Computed values

| Crystal | Space group | System | Theory | Remark | Defect formation energy [eV] |
|---|---|---|---|---|---|
| orthorhombic S$_4$Y$_2$Zn | No. 62 | neutral vacant sulfur site, under sulfur-rich conditions, 8d position at fractional coordinates 0.17, 0.52, 0.25 | r2SCAN | - | 4.11 |
| monoclinic Co$_2$NiSe$_4$ | No. 12 | neutral vacant selenium site, under Se-rich conditions, 4i site with fractional coordinates 0.13, 0, 0.46 | r2SCAN | - | 1.76 |
| SrTiSi2O7 | Cmcm | neutral Sr vacancy, Sr-rich | r2SCAN | - | 11.43 |
| monoclinic Ag$_{11}$CaZn | No. 12 | neutral vacant silver site, 8j, frac. coords. 0.17 0.18 0.35, μ_Ag at the Ag-rich limit | r2SCAN | - | 0.67 |
| cubic O$_6$ScY$_3$ | No. 206 | neutral vacant yttrium site, μ_Y at the Y-rich limit | r2SCAN | - | 13.61 |
| M'-GdO$_4$Ta | - | neutral vacant oxygen site, Wyckoff position 4g (0.27, 0.44, 0.99), O-rich limit | r2SCAN | - | 6.32 |
| hexagonal C$_2$GaGeMn$_4$ | No. 187 | neutral vacant gallium site, μ_Ga at the Ga-rich limit | r2SCAN | - | 1.94 |
| monoclinic C$_9$H$_{17}$NO$_6$ | No. 4 | neutral vacant hydrogen site, Wyckoff position 2a at (0.38, 0.03, 0.48), H-rich limit | r2SCAN+rVV10 | - | 1.63 |
| tetragonal GePrTi | No. 129 | neutral vacant praseodymium site, μ_Pr at the Pr-rich limit | r2SCAN | Another defect let the crystal relax to a form that is 10 meV per atom lower, so the crystal may be unstable, though in a metal so small a gain may come from the sampling of k-points | 2.99 |
| triclinic CuH$_2$O$_{12}$Se$_4$Sr$_2$ | No. 2 | neutral vacant selenium site, under Se-rich conditions, 2i site with fractional coordinates 0.2, 0.55, 0.78 | r2SCAN | - | 4.65 |
| MoN | P63/mmc | neutral N vacancy, N-rich | r2SCAN | - | 1.35 |
| ScRhIrSi2 | I-4m2 | neutral Ir vacancy, Ir-rich | r2SCAN | - | 2.53 |
| KAlH4P4O14 | P-1 | neutral H vacancy, site 2i at 0.31 1.0 0.62, H-rich | r2SCAN+rVV10 | - | 3.16 |
| tetragonal Cd$_2$Na$_2$Sr | No. 139 | neutral vacant sodium site, μ_Na at the Na-rich limit | r2SCAN | - | 0.42 |
| MgGeP2 | I-42d | neutral Ge vacancy, Ge-rich | r2SCAN | ends as P on Ge's site beside a vacancy of P | 2.09 |
| monoclinic O$_5$V$_3$ | No. 13 | neutral vacant vanadium site, Wyckoff position 4g (0.13, 0.49, 0.41), V-rich limit | r2SCAN+U | - | 4.22 |